Simulation summary

the reaction Rh(cod)(Cp)* → Rh(Cp)* + cod* on Rh(111) precovered with 10.2 H per nm², 1.57 nm² cell, cod: 1,5-cyclooctadiene by r²SCAN+rVV10//rev-vdW-DF2 (remark: the same calculation in rev-vdW-DF2 missed its lab check on clean surfaces' barriers; DFT didn't follow the whole path; the slab's lower magnetic state isn't used; the clean surface's value is doubtful) → TS energy shift, covered minus clean surface, gas-referenced 0.06 eV